Computed values

1. TaNb<sub>2</sub>N<sub>3</sub> (space group No. 155): PET-OMAD-S (machine-learned potential) formation energy -1.4 eV/atom
2. Sc3InAlN5 (space group I4mm), (110) surface, 8.8 Å film: RPBE (remark: doubtful: it includes the strain energy of another functional's geometry) surface energy 0.7 J/m2
3. Heusler LiAg<sub>2</sub>Sn (110) surface (space group No. 225), 6.9 Å film: GGA-PBE density of states within about 0.2 eV of the Fermi level 0.396 states/eV per atom
4. RbKNiF6 (space group F-43m): GGA-PBEsol (remark: doubtful) hole mass (harmonic mean over directions) 9.268 m_e
5. InAlPAs (010) surface (space group No. 6), 6.1 Å film: PET-OMat-S+D3(BJ) (machine-learned potential) surface energy 0.9 J/m2
6. Ga2Al3AsSb4 (space group R3m): GGA-PBEsol elastic constant C33 110.6 GPa, elastic constant C44 27.40 GPa
7. SnGeO<sub>4</sub> (100) surface (space group No. 65), 12.9 Å film: HSE06 electron affinity 6.9 eV
8. Sc<sub>4</sub>InN<sub>5</sub> (100) surface (space group No. 12), 13.8 Å film: PET-MAD-S 1.6 (machine-learned potential) surface energy 3.5 J/m2
9. MgZnO2, (010) film, about 11 Å thick ({10-10} on the underlying hexagonal axes), with Sn for the outermost Mg: GGA-PBEsol calculated band gap 2.0 eV
10. Lu2Al2GeSi (space group Imm2), (100) surface, 4.0 Å film: RPBE+D3 (remark: doubtful: it includes the strain energy of another functional's geometry) surface energy 1.4 J/m2
11. CdGeBr<sub>6</sub> (space group No. 146), 2D form, 1 layer: r2SCAN+D3(BJ) ionization energy 7.3 eV
12. HfSiC<sub>2</sub> (space group No. 8), Ga atom occupying a Si lattice site (Ga<sub>Si</sub>) (site 1 of 4), 1 in 12: GGA-PBEsol lattice constant a 5.739 Å, lattice constant b 3.313 Å, lattice constant c 22.15 Å, change in volume per atom 0.626 %
13. AlYO3 (space group P3m1), (11-20) surface, 5.0 Å film: SevenNet-0 (machine-learned potential) surface energy 0.3 J/m2
14. TaW (space group No. 65): r²SCAN density of states within about 0.2 eV of the Fermi level 0.729 states/eV per atom, mean Fermi velocity 6.506 10⁵ m/s
15. Li4Si2PN3 (space group Amm2): GGA-PBEsol formation energy -0.3 eV/atom
16. TiAl (space group No. 187): r²SCAN density of states within about 0.4 eV of the Fermi level 1.018 states/eV per atom